{"compound": "(110)-oriented tetragonal Ag3PdSc4 surface", "space_group": "P4/mmm", "system": "t_film = 7.1 Å", "method": "HSE", "work function Φ [eV]": 3.46}
{"compound": "tetragonal Ag5O4PTe", "space_group": "P4/nmm", "system": "Sb replacing Te, sublattice concentration 1/4", "method": "HSE", "computed maximum gap around the Fermi energy [eV]": 1.018, "computed electronic gap between occupied and empty levels [eV]": 0.000}
{"compound": "(100)-oriented tetragonal Ca2Pd2Sr surface", "space_group": "P4/mbm", "system": "t_film = 3.9 Å", "method": "HSE", "remark": "doubtful", "density of electronic states g(E) within roughly 0.2 eV on either side of the Fermi level [states/eV per atom]": 0.291}
{"compound": "FrLiZnPo2", "space_group": "I-4m2", "system": "Sb substituting for Po, 1 in 10", "method": "HSE", "substitution energy E_sub [eV]": 1.57}
{"compound": "orthorhombic Ca2GeTe3", "space_group": "Immm", "method": "GGA-PBEsol", "shear modulus (VRH average) [GPa]": 27.20, "Young's modulus E in the Hill approximation [GPa]": 67.78, "ν (Hill average)": 0.246, "vL (polycrystal) [km/s]": 4.014, "polycrystalline transverse sound velocity [km/s]": 2.329, "Debye temperature derived from elastic moduli [K]": 248.9}
{"compound": "cubic Cr2TaW", "space_group": "Fm-3m", "system": "neutral Ta-site vacancy, 32 atoms/cell", "method": "r²SCAN", "density of electronic states g(E) within roughly 0.4 eV on either side of the Fermi level [states/eV per atom]": 0.774}
{"compound": "Al8Ge", "space_group": "I4/mmm", "method": "LDA", "remark": "doubtful", "density of electronic states g(E) within roughly 0.4 eV on either side of the Fermi level [states/eV per atom]": 0.442}
{"compound": "tetragonal NiTa8", "space_group": "I4/mmm", "method": "GGA-PBEsol", "computed band gap Eg [eV]": 0.00}
{"compound": "trigonal GaO3Si", "space_group": "P-31m", "method": "GGA-PBEsol", "bulk modulus B [GPa]": 149}
{"compound": "K3YB2O6", "space_group": "Pnnm", "system": "Al substituting for B, 25% Al", "method": "GGA-PBEsol", "computed maximum gap around the Fermi energy [eV]": 2.671, "computed electronic gap between occupied and empty levels [eV]": 2.671}
{"compound": "hexagonal PdSrTe", "space_group": "P6_3/mmc", "method": "r²SCAN", "unit cell dimension a [Å]": 4.648, "cell parameter along the c axis [Å]": 8.528}
{"compound": "rhombohedral AlCoPtTi", "space_group": "R3m", "system": "neutral Pt-on-Co antisite, 32-atom host supercell, chemical potentials taken from the elemental phases", "method": "r²SCAN", "E_form [eV]": -0.04}
{"compound": "tetragonal Ca2CuGa4Pt3", "space_group": "P-4m2", "method": "r²SCAN", "unit cell dimension a [Å]": 4.192, "cell parameter along the c axis [Å]": 10.53}
{"compound": "hexagonal AuRbTe", "space_group": "P6_3/mmc", "system": "Sb replacing Te, sublattice concentration 1/8", "method": "BLYP+D3", "computed electronic gap between occupied and empty levels [eV]": 0.000}
{"compound": "orthorhombic Cu3La3Pd", "space_group": "Imm2", "system": "neutral Cu-on-La antisite (12-fold site), 35 atoms/cell", "method": "vdW-DF3-opt2", "density of electronic states g(E) within roughly 0.4 eV on either side of the Fermi level [states/eV per atom]": 0.792}
{"compound": "W3VS7Se", "space_group": "Pm", "system": "neutral S vacancy (site 3 of 7), 24-atom cell", "method": "HSE06+D3(BJ)", "density of electronic states g(E) within roughly 0.4 eV on either side of the Fermi level [states/eV per atom]": 0.085, "spin polarization near the Fermi level [%]": -51.41, "total magnetic moment per cell [Bohr magnetons]": 1.987, "largest atomic spin magnetic moment [Bohr magnetons]": 1.216}